Q: What does r2SCAN+U+rVV10 give for Co2Sb2O5 in No. 14?
A: The energy of formation is -1.31 eV per atom.

Q: What does r2SCAN+rVV10 give for La2FeTe4 in No. 139?
A: The calculated band gap is 0.00 eV.

Q: What does r2SCAN give for Ta4NiH5 in F222?
A: The net moment is 0.00 μB per atom.

Q: What does r2SCAN+rVV10 give for AgTaSb2Te6 in No. 164?
A: The volume is 29.8 Å³ per atom.

Q: What does r2SCAN+rVV10 give for In2Sn2S5 in No. 12?
A: The volume is 25.2 Å³ per atom.

Task: estimate the r2SCAN result for CuTiTaO5 in P21/c.
Answer: density 5.63 g/cm³, energy above competing phases 46 meV/atom and cohesive energy 6.49 eV/atom

Q: What does r2SCAN give for the BaCu3O4 (121) surface in No. 65?
A: The surface energy is 0.85 J/m².

Task: estimate the r2SCAN result for InAl(BO3)2 in C2.
Answer: energy of formation -2.56 eV per atom

Q: What does r2SCAN+U give for Fe2O2(TeO3) in No. 14?
A: The energy of formation is -1.50 eV per atom.

Task: estimate the r2SCAN+rVV10 result for Cr2Mo2Te5 in No. 2 (remark: the magnetic order is undecided).
Answer: net moment 0.80 μB per atom

Q: What does r2SCAN+rVV10 give for TaOI2Cl in No. 12?
A: The shear modulus is 16 GPa and the Young's modulus is 41 GPa.

Task: estimate the r2SCAN+rVV10 result for the (21-30) surface of Hg3Cd4Te6I2 in P3m1.
Answer: surface energy 0.29 J/m²

Q: What does r2SCAN+U give for the V2SiO4 (100) surface in No. 227?
A: The surface energy is 1.77 J/m².

Q: What does r2SCAN give for CaRuInGe2 in No. 57?
A: The density is 6.13 g/cm³, the energy above competing phases is 176 meV/atom, the cohesive energy is 4.02 eV/atom and the states at Fermi level is 0.48 per eV per atom.

Task: estimate the r2SCAN+rVV10 result for Mn2WGa in No. 225.
Answer: net moment 1.31 μB per atom

Task: estimate the r2SCAN+rVV10 result for ScAg3Sb2 in No. 99.
Answer: volume 21.2 Å³ per atom

Q: What does r2SCAN+U give for Cu3NiO4 in No. 2?
A: The largest atomic moment is 1.64 μB and the magnetisation is 0.00 T.

Task: estimate the r2SCAN result for Zn2Ga3MoO8 in No. 17.
Answer: volume 10.6 Å³ per atom

Q: What does r2SCAN+rVV10 give for KNbSe2 in No. 194?
A: The calculated least direct gap is 1.25 eV.

Q: What does r2SCAN+U give for La2MgO4 in No. 55 (ISPIN = 1)?
A: The volume is 14.6 Å³ per atom.

Task: estimate the r2SCAN+rVV10 result for the Tl2Cd3Te4 (001) surface in No. 72 (remark: may be polar).
Answer: surface energy 0.54 J/m²

Task: estimate the r2SCAN result for the (001) surface of Sc3Co4Pd2In3 in I4/mmm (another cut).
Answer: work function 3.95 eV

Q: What does r2SCAN give for TiFe2ZnC2 in P63/mmc?
A: The net moment is 0.00 μB per atom.

Q: What does r2SCAN give for La6NbNi in P21/m?
A: The volume is 31.5 Å³ per atom.

Q: What does r2SCAN give for the (103) surface of HBO2 (metaboric acid) in No. 19?
A: The surface energy is 0.40 J/m².

Task: estimate the r2SCAN+U result for CaFeO3 (calcium ferrate(IV)) in No. 167.
Answer: density 4.46 g/cm³, energy above competing phases 9 meV/atom and states at Fermi level 0.11 per eV per atom

Task: estimate the r2SCAN result for Fe7Al in No. 200.
Answer: volume 12.1 Å³ per atom

Task: estimate the r2SCAN result for manganese orthosilicate olivine.
Answer: net moment 0.00 μB per atom

Q: What does r2SCAN give for K2CuBi in No. 63?
A: The shear modulus is 8 GPa and the Young's modulus is 21 GPa.

Task: estimate the r2SCAN result for ZrWO4 in No. 44.
Answer: volume 12.1 Å³ per atom

Q: What does r2SCAN+rVV10 give for Bi4O2(SO4)S3 in No. 2?
A: The density is 7.14 g/cm³, the energy above competing phases is 64 meV/atom and the cohesive energy is 3.92 eV/atom.

Task: estimate the r2SCAN result for GdCu3O3 in No. 13.
Answer: calculated least direct gap 0.77 eV